Calculated properties

When a single Bi adatom at a B step (with a triangular microfacet) of Au(111) is calculated with r2SCAN+rVV10 (remark: this method missed its lab check on barriers), the upper-terrace surface diffusion activation energy, hop mechanism is 0.104 eV, the migration barrier along the step bottom, by hopping is 0.454 eV, the activation energy for hopping down over the step edge, starting at the upper edge is 0.633 eV, the ΔEES for the hopping mechanism, ETS(descent) − ETS(terrace) is 0.385 eV, the exchange barrier for interlayer transport down the step, measured from the upper-edge site is 0.167 eV and the Schwoebel barrier for exchange at the step edge (descent saddle less terrace saddle) is -0.081 eV.